Formula	Symmetry	System	Method	Remark	Result
regular Si-Si bond near the SiO2/Si(001) interface (model 2)	-	1.9 Å into the Si from interface 1, total charge 0, reaction: Si-Si + H2O → Si-OH + H-Si	RPBE	one path at one site in one model; not checked against measurements	initial-state energy on the reaction path, measured from the bare neutral site and isolated H2O 0.51 eV; saddle-point energy relative to the neutral site and H2O at infinite separation 2.18 eV; E_FS − E(site⁰) − E(H2O, gas) 0.27 eV
substrate-free HfO2 film 6 cation layers thick, cut parallel to the (110) plane of the tetragonal P42/nmc crystal	-	Miller indices referred to a 3.6 × 3.6 × 5.2 Å cell, 1 H2O adsorbed per 26 Å² surface cell on each side	r²SCAN+rVV10	not checked against measurements; it may have no barrier to the lower form; sensitive to the arrangement of H; only metastable	interlayer spacing between cation layers 1 and 2 (numbered from the surface with the higher vacuum level) 2.580 Å; interlayer spacing between cation layers 2 and 3 (numbered from the surface with the higher vacuum level) 2.519 Å; interlayer spacing between cation layers 3 and 4 (numbered from the surface with the higher vacuum level) 2.535 Å; interlayer spacing between cation layers 4 and 5 (numbered from the surface with the higher vacuum level) 2.519 Å; interlayer spacing between cation layers 5 and 6 (numbered from the surface with the higher vacuum level) 2.559 Å
tetragonal perovskite PbTiO3	-	Bi_Pb, using elemental reference phases for the atomic chemical potentials	rev-vdW-DF2 with HSE06 band edges	not checked against measurements	defect formation energy E^f for a mid-gap Fermi level 0.19 eV; equilibrium charge state for a mid-gap Fermi level 1 e
wurtzite AlN	P63mc	interstitial P, charge -1, no free-carrier scattering, 1e20 defects/cm³, averaged over directions	HSE06 (partly with r²SCAN force constants) + T-matrix and Boltzmann transport	the same calculation in r2SCAN missed its lab check on dopants that give free carriers; the defect's scattering is probably a little low	κ_lat(200 K) 118 W/m-K; κ_lat(400 K) 76.5 W/m-K; κ_lat(600 K) 58.9 W/m-K